{"compound": "SiC", "space_group": "P63mc", "system": "As_Si at the Si core of the basal-plane 90° Shockley partial dislocation, 4H polytype, Burgers vector 1/3⟨1-100⟩, line along ⟨11-20⟩, glide plane (0001), core structure: glide set, with the double-period reconstruction, one defect per 12.3 Å of line", "method": "DFT-r2SCAN", "remark": "not checked against measurements", "transition level above the bulk valence band (+1/0, at the core) [eV]": 2.24}